{"formula": "clean TiN(100)", "case": "tricarbonyl(trimethylenemethane)ruthenium adsorbed on a full inhibitor layer of phenol (bound by phenol → C6H5O* + ½ H2; 5.6 per nm²), at a gas pressure of 10 Pa, in a 1.78 nm² simulation cell", "xc": "transition-state theory on rev-vdW-DF2//r2SCAN+rVV10", "remark": "not checked against measurements; with estimated vibrations", "common logarithm of the fraction of sites occupied by the intact molecule at equilibrium at 250 °C, disregarding reactions": -11.0}